Calculations on K2PbGeBr6 (R3) (under an applied pressure of 1.5 GPa) with PBEsol yield a minimum optical phonon frequency ω_min at the Γ point (imaginary modes negative) of 34.23 cm⁻¹.
With HSE12, we obtain for copper molybdate-III (remark: not the ground state) a magnetic moment per atom of 0.17 μB per atom.
With r²SCAN, we obtain for Li4Mg2Cd2Bi3Sb (Fmm2) an electron band mass of 0.04 m0.
With SOGGA, we obtain for MgCdO2 (R3m) (under an applied pressure of 2 GPa) a minimum optical phonon frequency ω_min at the Γ point (imaginary modes negative) of 76.33 cm⁻¹.